First-principles data

Q: What does HISS give for Ba2 Sn1 Te3(001) surface in C2/c (film 9.0 angstroms in thickness) (remark: doubtful: it includes the strain energy of another functional's geometry)?
A: The E_surf is 0.28 J/m².

Q: What does r²SCAN+rVV10 give for the (110) surface of FeSi in Pm-3m (13.5 Å film) (remark: doubtful: it includes the strain energy of another functional's geometry)?
A: The E_surf is 2.19 J/m².

Q: What does vdW-DF2 give for C3 Hf1 Nb1 W1(112̄0) surface in P3m1 (film 6.3 angstroms in thickness) (remark: doubtful: it includes the strain energy of another functional's geometry)?
A: The E_surf is 2.50 J/m².

Task: estimate the r2SCAN result for the (10-10) surface of CaPd2Sn in P63/mmc (11.8 Å film).
Answer: E_surf 1.20 J/m²

Task: estimate the PBEsol result for Sn1 Ta8(100) surface in I4/mmm (film 19.6 angstroms in thickness).
Answer: E_surf 3.13 J/m²

Task: estimate the PBEsol result for Al1 B1 N2(112̄0) surface in R3m (film 5.7 angstroms in thickness).
Answer: E_surf 0.97 J/m²

Q: What does r2SCAN give for Cl6 Co1 Li1 Rb2(112̄0) surface in P3̄m1 (film 6.8 angstroms in thickness)?
A: The E_surf is 0.21 J/m².

Q: What does r2SCAN give for Rh2 Sc1 Zr1(110) surface in Fm3̄m (film 4.6 angstroms in thickness)?
A: The E_surf is 1.53 J/m².

Q: What does HSE12s give for Au4 Ta1(110) surface in I4/mmm (film 6.2 angstroms in thickness) (remark: doubtful: it includes the strain energy of another functional's geometry)?
A: The E_surf is 1.39 J/m².

Task: estimate the r2SCAN result for La1 Se1 Sr1 Te1(112̄0) surface in R3m (film 8.8 angstroms in thickness).
Answer: E_surf 0.77 J/m²

Q: What does r2SCAN give for Bi1 Ga2 Ge1(110) surface in I4̄2d (film 10.6 angstroms in thickness)?
A: The E_surf is 0.52 J/m².

Task: estimate the r2SCAN result for Ba1 Bi1 Sb1 Zn1(100) surface in I4/mmm (film 4.5 angstroms in thickness).
Answer: E_surf 0.45 J/m²

Task: estimate the LDA result for the (11-20) surface of MoNiCu in P-6m2 (8.2 Å film) (remark: doubtful: it includes the strain energy of another functional's geometry).
Answer: E_surf 3.02 J/m²

Task: estimate the HSE06 result for the (11-20) surface of CsTlZn2Sb2 in P-3m1 (6.8 Å film).
Answer: E_surf 0.34 J/m²

Q: What does PBEsol give for the (0001) surface of BeO in P63/m (4.1 Å film)?
A: The E_surf is 1.34 J/m².

Q: What does LDA give for cubic titanium trialuminide(111) surface (film 11.4 angstroms in thickness) (remark: doubtful: it includes the strain energy of another functional's geometry)?
A: The E_surf is 1.18 J/m².

Task: estimate the r²SCAN+D3(BJ) result for Al4 Ba1 Ga2(110) surface in Cmmm (film 8.6 angstroms in thickness) (remark: doubtful: it includes the strain energy of another functional's geometry).
Answer: E_surf 0.83 J/m²

Task: estimate the r2SCAN result for the (110) surface of TaMo in P4mm (4.5 Å film).
Answer: E_surf 2.93 J/m²

Q: What does PET-OMAD-S (machine-learned potential) give for Cu2 S4 Si1 Sr1(100) surface in I4̄2m (film 15.3 angstroms in thickness)?
A: The E_surf is 0.39 J/m².

Q: What does PET-MAD-S 1.6 (machine-learned potential) give for Ga2 Hf1 Pd1(100) surface in Pnma (film 16.3 angstroms in thickness)?
A: The E_surf is 1.79 J/m².

Task: estimate the PET-OMAD-S (machine-learned potential) result for Ge1 Li2 S4 Sr1(100) surface in I4̄2m (film 6.5 angstroms in thickness).
Answer: E_surf 0.41 J/m²

Task: estimate the HSE06 result for the (100) surface of Cd2ZnS3 in Pmn21 (8.0 Å film).
Answer: E_surf 0.39 J/m²

Task: estimate the PET-OMat-S (machine-learned potential) result for Ga4 Mn5 V1(110) surface in P4/mmm (film 6.0 angstroms in thickness).
Answer: E_surf 1.43 J/m²

Task: estimate the LDA result for Fe2 Ni1 Pt1(100) surface in I4/mmm (film 7.3 angstroms in thickness) (remark: doubtful: it includes the strain energy of another functional's geometry).
Answer: E_surf 2.88 J/m²

Q: What does EAM (force field) give for Ta1 W2(100) surface in C2/m (film 9.6 angstroms in thickness)?
A: The E_surf is 2.71 J/m².

Task: estimate the r2SCAN result for Ir3 Rh1(111) surface in Pm3̄m (film 4.4 angstroms in thickness).
Answer: E_surf 2.45 J/m²

Q: What does MACE-MPA-0 (machine-learned potential) give for Co1 Ru1 Sc6(100) surface in I4/mmm (film 8.9 angstroms in thickness)?
A: The E_surf is 1.15 J/m².

Task: estimate the SG4 result for C2 Mo1 U1(001) surface in Pnma (film 16.5 angstroms in thickness) (remark: doubtful: it includes the strain energy of another functional's geometry).
Answer: E_surf 3.36 J/m²

Task: estimate the PET-OMat-S (machine-learned potential) result for the (11-20) surface of InBP2 in P3m1 (5.4 Å film).
Answer: E_surf 0.13 J/m²

Q: What does PET-MAD-S 1.6 (machine-learned potential) give for La3 Zn2(110) surface in I4/mmm (film 7.9 angstroms in thickness)?
A: The E_surf is 0.79 J/m².

Q: What does PBEsol give for Co1 Fe2 Mn1(112̄0) surface in P6̄m2 (film 6.1 angstroms in thickness) (remark: doubtful)?
A: The E_surf is 3.30 J/m².

Q: What does r²SCAN+rVV10 give for sodium peroxide(010) surface in Immm (film 14.5 angstroms in thickness)?
A: The E_surf is 0.67 J/m².